r2SCAN+rVV10 gives Tl4Dy3YS8 [R-3m] an electron DOS mass m_de of 2.4 mₑ, a CB effective density of states at room temperature of 9.2e+19 cm^-3, an energy of the next conduction band above the lowest one of 0.00 eV, an effective mass of a hole (m*_h) of 0.36 mₑ, a hole density-of-states effective mass of 0.40 mₑ and an effective density of states in the valence band at room temperature of 6.4e+18 cm^-3.
r2SCAN+rVV10 gives monoclinic Gd4Po3S4 [C2/m] an electron DOS mass m_de of 1.3 mₑ, a CB effective density of states at room temperature of 3.6e+19 cm^-3, an energy of the next same-spin conduction band above the lowest conduction band of 0.52 eV, an effective mass of a hole (m*_h) of 0.43 mₑ, a hole density-of-states effective mass of 1.2 mₑ and an effective density of states in the valence band at room temperature of 3.4e+19 cm^-3.
r2SCAN+rVV10 gives monoclinic Rb3Y2UTe6 [C2/m] an electron DOS mass m_de of 0.82 mₑ, a CB effective density of states at room temperature of 1.9e+19 cm^-3, an energy of the next same-spin conduction band above the lowest conduction band of 0.26 eV, a ΔE from CBM to opposite-spin CBM of 0.15 eV, an effective mass of a hole (m*_h) of 9.2 mₑ and a hole density-of-states effective mass of 6.6 mₑ.
DFT-r2SCAN predicts that double perovskite Ba2ScNbO6 has an electron DOS mass m_de of 3.1 mₑ, a CB effective density of states at room temperature of 1.4e+20 cm^-3, an energy of the next conduction band above the lowest one of 0.00 eV, an effective mass of a hole (m*_h) of 2.1 mₑ, a hole density-of-states effective mass of 7.0 mₑ and an effective density of states in the valence band at room temperature of 4.6e+20 cm^-3.
DFT-r2SCAN predicts that Pb4Zr3TiO12 [I4mm] has an electron DOS mass m_de of 0.34 mₑ, a CB effective density of states at room temperature of 5e+18 cm^-3, an energy of the next conduction band above the lowest one of 0.27 eV, an effective mass of a hole (m*_h) of 0.65 mₑ, a hole density-of-states effective mass of 1.1 mₑ and an effective density of states in the valence band at room temperature of 2.9e+19 cm^-3.
r2SCAN+rVV10 predicts that triclinic C7H5BrN2S [P-1] has an electron DOS mass m_de of 7.2 mₑ, a CB effective density of states at room temperature of 4.8e+20 cm^-3, an energy of the next conduction band above the lowest one of 0.25 eV, an effective mass of a hole (m*_h) of 6.7 mₑ, a hole density-of-states effective mass of 8.4 mₑ and an effective density of states in the valence band at room temperature of 6.1e+20 cm^-3.
r2SCAN+U gives Sr3Mn2NbO9 [P-3m1] an electron DOS mass m_de of 2.6 mₑ, a CB effective density of states at room temperature of 1.1e+20 cm^-3, an energy of the next same-spin conduction band above the lowest conduction band of 0.25 eV, an effective mass of a hole (m*_h) of 0.46 mₑ, a hole density-of-states effective mass of 1.3 mₑ and an effective density of states in the valence band at room temperature of 3.9e+19 cm^-3.
DFT-r2SCAN predicts that monoclinic Na2Al2O(BO3)2 [Cc] has an electron DOS mass m_de of 0.52 mₑ, a CB effective density of states at room temperature of 9.5e+18 cm^-3, an energy of the next conduction band above the lowest one of 0.59 eV, an effective mass of a hole (m*_h) of 11 mₑ, a hole density-of-states effective mass of 13 mₑ and an effective density of states in the valence band at room temperature of 1.1e+21 cm^-3.
r2SCAN+U predicts that monoclinic RbBa2VF8 [P2/m] has an electron DOS mass m_de of 9.2 mₑ, a CB effective density of states at room temperature of 7.1e+20 cm^-3, an energy of the next same-spin conduction band above the lowest conduction band of 2.02 eV, a ΔE from CBM to opposite-spin CBM of 1.16 eV, a hole density-of-states effective mass of 17 mₑ and an effective density of states in the valence band at room temperature of 1.8e+21 cm^-3.
DFT-r2SCAN gives hexagonal BaEu6H2Si3B6O26 [P6mm] an electron DOS mass m_de of 14 mₑ, a CB effective density of states at room temperature of 1.3e+21 cm^-3, an energy of the next same-spin conduction band above the lowest conduction band of 0.00 eV, a ΔE from CBM to opposite-spin CBM of 3.88 eV, an effective mass of a hole (m*_h) of 8.7 mₑ and a hole density-of-states effective mass of 6.2 mₑ.
r2SCAN+U gives orthorhombic Tl2CdFeF6 [Immm] an electron DOS mass m_de of 0.59 mₑ, a CB effective density of states at room temperature of 1.1e+19 cm^-3, an energy of the next same-spin conduction band above the lowest conduction band of 0.17 eV, a hole density-of-states effective mass of 22 mₑ, an effective density of states in the valence band at room temperature of 2.6e+21 cm^-3 and a valence-band separation E_v1 − E_v2 within the VBM spin channel of 1.50 eV.
DFT-r2SCAN gives monoclinic Ba2CaTc2N6 [C2/m] an electron DOS mass m_de of 3.3 mₑ, a CB effective density of states at room temperature of 1.5e+20 cm^-3, an energy of the next conduction band above the lowest one of 0.61 eV, an effective mass of a hole (m*_h) of 2.6 mₑ, a hole density-of-states effective mass of 5.9 mₑ and an effective density of states in the valence band at room temperature of 3.6e+20 cm^-3.